DFT results

1T-platinum disulphide (P-3m1), vanadium incorporated on the Pt sublattice, 25% V doping; r²SCAN+D3(BJ) (remark: doubtful: the moment doesn't fit the electron count, so bands are partly filled on this k-mesh); net spin moment of the cell: 1.284 μB; largest spin moment on one atom: 1.455 μB
GaNaGeS<sub>4</sub> (I-4), Fe<sub>Ge</sub> center, on 1 of 4 sublattice sites; WC; net spin moment of the cell: 4 μB; largest spin moment on one atom: 2.816 μB
Y<sub>2</sub>SrF<sub>8</sub> (P4/mmm), V<sub>F</sub><sup>0</sup> center, supercell of 33 atoms; r2SCAN; net spin moment of the cell: 1 μB; largest spin moment on one atom: 0.065 μB
GaAl5N4P2 (P3m1), neutral N vacancy (site 2 of 4), 36-atom cell; PBEsol (remark: doubtful); net spin moment of the cell: 0.200 μB; largest spin moment on one atom: 0.009 μB
Ru<sub>2</sub>Ge<sub>3</sub> (P-4c2), W<sub>Ru</sub> center (site 1 of 3), on 1 of 16 sublattice sites; r²SCAN+D3(BJ)-ATM; net spin moment of the cell: 1.926 μB; largest spin moment on one atom: 0.724 μB
ScAl5N6 (P-4m2), neutral Sc vacancy, 48-atom cell; vdW-DF-C09; net spin moment of the cell: 1 μB; largest spin moment on one atom: 0.196 μB
CoRb<sub>2</sub>I<sub>4</sub> (P2<sub>1</sub>/m), I<sub>i</sub><sup>0</sup> center, supercell of 28 atoms; r2SCAN; net spin moment of the cell: 11 μB; largest spin moment on one atom: 2.487 μB
SrRu2O6 (P-31m), Ir substituting for Ru, 1 in 6; PBEsol+SOC (remark: doubtful: the moment doesn't fit the electron count, so bands are partly filled on this k-mesh); net spin moment of the cell: 0.845 μB; largest spin moment on one atom: 0.200 μB; largest orbital moment on one atom, in size: 0.007 μB
IrCs<sub>3</sub>O<sub>4</sub> (I4/mmm), Cl<sub>O</sub> center, on 1 of 16 sublattice sites; r2SCAN; net spin moment of the cell: 7 μB; largest spin moment on one atom: 0.791 μB
Al<sub>4</sub>Ga<sub>4</sub>As<sub>7</sub>Sb (Cm), V<sub>As</sub><sup>0</sup> center (site 3 of 7), supercell of 32 atoms; LDA (remark: doubtful); net spin moment of the cell: 0.001 μB; largest spin moment on one atom: 0.000 μB
LaSe2 (C2/m), As substituting for Se (next to 4 La and 1 Se), 1 in 16; PBEsol (remark: doubtful: the moment doesn't fit the electron count, so bands are partly filled on this k-mesh); net spin moment of the cell: 0.561 μB; largest spin moment on one atom: 0.139 μB
CoCaAsO<sub>4</sub>F (C2/c), Ca<sub>Co</sub><sup>0</sup> center, supercell of 32 atoms; PBEsol; net spin moment of the cell: 9 μB; largest spin moment on one atom: 2.550 μB
PbTiSr<sub>2</sub>O<sub>6</sub> (P2<sub>1</sub>/c), V<sub>Pb</sub><sup>0</sup> center, supercell of 40 atoms; r2SCAN; net spin moment of the cell: 4 μB; largest spin moment on one atom: 0.772 μB
ZnCd<sub>2</sub>MgO<sub>4</sub> (P3m1), V<sub>Cd</sub><sup>0</sup> center (site 3 of 4), supercell of 48 atoms; LDA (remark: doubtful: the moment doesn't fit the electron count, so bands are partly filled on this k-mesh); net spin moment of the cell: 1.446 μB; largest spin moment on one atom: 0.380 μB
IrTe<sub>6</sub>I<sub>3</sub> (R-3c), Fe<sub>Ir</sub> center, on 1 of 4 sublattice sites; rev-vdW-DF2; net spin moment of the cell: 1.014 μB; largest spin moment on one atom: 1.236 μB
Cr<sub>2</sub>MnO<sub>8</sub>, Mn<sub>Cr</sub><sup>0</sup> center in a sheet, supercell of 33 atoms; LDA; net spin moment of the cell: 10 μB; largest spin moment on one atom: 2.769 μB
MgBa<sub>2</sub>SeO<sub>6</sub> (Fm-3m), H<sub>i</sub><sup>0</sup> center, supercell of 40 atoms; HLE17; net spin moment of the cell: 1 μB; largest spin moment on one atom: 0.170 μB
CdLaCsTe<sub>3</sub> (Cmcm), V<sub>La</sub><sup>0</sup> center, supercell of 36 atoms; rSCAN; net spin moment of the cell: 1 μB; largest spin moment on one atom: 0.116 μB
CaCu2O3 (Pmmn), Ni substituting for Ca, 1 in 8; HSE06 (remark: doubtful); net spin moment of the cell: 10 μB
RuAl2 (Fddd), Sb substituting for Al, 1 in 16; PBEsol+U (remark: doubtful); net spin moment of the cell: 0.100 μB
FeSeO3F (P21/c), N substituting for O (site 1 of 3), 1 in 24; r2SCAN (remark: not the ground state); net spin moment of the cell: 39 μB; largest spin moment on one atom: 4.061 μB
Ca2MnWO6 (P21/c), Mo substituting for W, 1 in 4; TM (remark: not the ground state); net spin moment of the cell: 20 μB; largest spin moment on one atom: 4.335 μB
TiSi<sub>3</sub>C<sub>4</sub> (P3m1), Ta<sub>Ti</sub> center (site 2 of 2), 25% Ta doping; r²SCAN+D3(BJ) (remark: doubtful); net spin moment of the cell: 0.469 μB; largest spin moment on one atom: 0.093 μB
Ta<sub>2</sub>NaRbO<sub>6</sub> (P4/mmm), V<sub>O</sub><sup>0</sup> center (2-fold site), supercell of 30 atoms; BLYP (remark: doubtful); net spin moment of the cell: 0.365 μB; largest spin moment on one atom: 0.087 μB